DFT results

## intermetallic CoPt₃Ni₂ (C2/m)
GGA-PBEsol results
minimum first-shell distance around Pt: 2.591 angstrom
longest Pt bond length in the first coordination shell: 2.675 angstrom

## TiPt3Si4 (Pm)
GGA-PBE results
minimum first-shell distance around Pt: 2.420 angstrom
longest Pt bond length in the first coordination shell: 3.084 angstrom

## vanadium platinum selenide (VPtSe₄) (C2/m)
PBE+D3(BJ) results
minimum first-shell distance around Pt: 2.518 angstrom
longest Pt bond length in the first coordination shell: 2.539 angstrom

## platinum palladium nickel silicide (Pt₃Pd₄NiSi₈) (Pm)
DFT-LDA results
minimum first-shell distance around Pt: 2.360 angstrom
longest Pt bond length in the first coordination shell: 2.885 angstrom

## SnPtS₂Se₂ (Pm)
PBE+D3(BJ) results
minimum first-shell distance around Pt: 2.433 angstrom
longest Pt bond length in the first coordination shell: 2.503 angstrom

## Pt₈GeSi₇ (Pm)
r²SCAN results
minimum first-shell distance around Pt: 2.399 angstrom
longest Pt bond length in the first coordination shell: 2.999 angstrom

## cobalt platinum nickel silicide (CoPt₃Ni₄Si₈) (Cm)
GGA-PBEsol results
minimum first-shell distance around Pt: 2.404 angstrom
longest Pt bond length in the first coordination shell: 2.874 angstrom

## strontium platinum palladium arsenide (Sr₂PtPd₃As₄) (Cm)
GGA-PBE results
minimum first-shell distance around Pt: 2.521 angstrom
longest Pt bond length in the first coordination shell: 2.651 angstrom

## Pt2GeSi (P21/m)
GGA-PBE results
minimum first-shell distance around Pt: 2.418 angstrom
longest Pt bond length in the first coordination shell: 3.163 angstrom

## Pt₄GeSi₃ (Pm)
GGA-PBEsol results
minimum first-shell distance around Pt: 2.408 angstrom
longest Pt bond length in the first coordination shell: 2.984 angstrom

## titanium tin platinum sulfide (TiSn₂PtS₈) (P2/m)
PBE+D3(BJ) results
minimum first-shell distance around Pt: 2.400 angstrom
longest Pt bond length in the first coordination shell: 2.400 angstrom